Q: What does HSE06 on r2SCAN geometries give for an O atom (bonded to 2 In, 1 Ga and 1 Zn; to 1 In, 1 Ga and 1 Zn without the defect; 3.87 Å from the defect) at an O vacancy holding one H (charge -1; as H on metal; the missing O was bonded to 2 In and 2 Zn; nearest metals Zn at 1.6 Å, Zn at 2.2 Å, In at 2.3 Å, In at 2.6 Å and Zn at 3.1 Å) in amorphous form of InGaZnO4 (remark: such values missed their lab check; a learned potential made the glass; it may ionize in a larger cell; metals trap two of the electrons, and in HSE06 such forms are almost never as stable as charge +1; includes a lasting rearrangement of the glass)?
A: The ¹⁷O quadrupole coupling constant (C_Q) is 3.91 MHz.